Computed values

compound	system	functional	remark	adiabatic EA [eV]	vertical detachment energy of the anion [eV]
gaseous Si(NC4H8)	name: (pyrrolidino)silicon	B2GP-PLYP-D3(BJ)//ωB97X-D3(BJ)	not checked against measurements; a ground state's spin is unsure	0.11	0.35